Within r²SCAN+rVV10, the reaction [C2H5O]* + Ru(EtCp)2 → EtCp* + [C2H5O]Ru(EtCp) (Ru(EtCp)2 = bis(ethylcyclopentadienyl)ruthenium) at a full inhibitor layer of ethanol (bound by EtOH → C2H5O* + ½ H2; 5.4 per nm²) on bare Co(0001) (1.47 nm² cell) (remark: an inhibitor lifts off the surface, over an unknown barrier; an unconfirmed saddle) is found to have a Bader charge of the reacting Co atom at the transition state of 0.03 e, a Bader charge of the reacting O atom at the transition state of -1.13 e and a Bader charge of the reacting Ru atom at the transition state of 0.81 e. The reaction H2 → H* + H* on w-CoO(0001) with a bridging OH density of 5.7 × 10¹⁴ cm⁻² (Co native oxide model) (surface cell area 1.40 nm²) was studied in r²SCAN+rVV10, where its Bader charge of the reacting Co atom at the transition state equals 1.24 e and its Bader charge of the reacting O atom at the transition state equals -1.22 e.